Q: What does r2SCAN+U give for Cs2PuBr5Cl (space group Cm)?
A: The energy above the ground-state hull is 2 meV per atom and the ρ<sub>calc</sub> is 4.58 g/cm3.

Task: estimate the r2SCAN+rVV10 result for monoclinic Li<sub>2</sub>CuAt<sub>3</sub> (space group Cc).
Answer: energy above the ground-state hull 43 meV per atom, ρ<sub>calc</sub> 5.88 g/cm3 and spin-orbit-corrected formation energy per atom -0.609 eV atom⁻¹